Calculated properties

At the HSE06-D3(BJ)//r2SCAN+rVV10 level, the etch step (*O)3SiCl + HF(g) + H2O(g) → (*O)2SiClF + *OH + H2O(g) (HF breaking the Si-O back bond, with H2O as the proton's relay) on α-cristobalite SiO2(101) with 4.9 single silanols per nm² (1.63 nm² cell) shows a calculated gap of the thin slab with its surface states (before the step) of 7.70 eV, a highest occupied level of the slab (before the step, relative to vacuum) of -9.13 eV, a lowest unoccupied level of the slab (before the step, relative to vacuum) of -1.43 eV, a calculated gap of the thin slab with its surface states (at the transition state) of 5.96 eV, a calculated gap of the thin slab with its surface states (after the step, with any gaseous product gone) of 7.57 eV and a highest occupied level of the slab (after the step, with any gaseous product gone, relative to vacuum) of -8.98 eV.
According to HSE06-D3(BJ)//r2SCAN+rVV10, the etch step (*Si)2(*SiCl)SiCl + HCl(g) → (*Si)(*SiCl)SiCl2 + *SiH (HCl breaking the Si-Si back bond; biaxially strained by -2%) on Cl/Si(100)-(2×1) with Cl-Si-Si-Cl dimers (1.14 nm² surface cell) (remark: its k-points omit Γ, so the gap may be too wide) has a calculated gap of the thin slab with its surface states (before the step) of 1.89 eV, a highest occupied level of the slab (before the step, relative to vacuum) of -6.31 eV, a lowest unoccupied level of the slab (before the step, relative to vacuum) of -4.42 eV, a calculated gap of the thin slab with its surface states (at the transition state) of 1.87 eV and a calculated gap of the thin slab with its surface states (with the products adsorbed) of 1.92 eV.